First-principles data

The O PKA in InGaZnO4 (IGZO) (layered, Ga/Zn-ordered structure, axes b < a < c, bonded to 2 Ga and 2 Zn, 182-atom cell at 0 K, kicked about 3° off the line of one of its bonds, towards that neighbour, 3° from pointing at a bonded neighbour, 82° from the c axis, on a line that passes 0.1 Å from the Ga atom 1.9 Å ahead, one trajectory after a recoil of 35.7 eV) was studied in RPBE on r2SCAN geometries (remark: not checked against measurements), where its stored energy E_stored of the displacement damage after structural relaxation equals 5.70 eV.